Calculations on a neutral interstitial Cu atom in calcium lead molybdenum oxide (CaPbMo2O8) (space group I-4, no. 82) (24-atom host supercell) with r²SCAN yield a largest shift of a host atom of 0.205 Å.

With WC, we obtain for LuN (space group I4/mmm) (under -0.8% of biaxial strain in the (001) plane) a density of states within about 0.4 eV of the Fermi level of 0.059 states/eV per atom.